Compound & Symmetry & Theory & Mean Bader effective charge QB of La [e] & Mean Bader effective charge QB of Ni [e] \\
\hline
LaNi2 & #141 & DFT-r2SCAN & 1.43 & -0.71 \\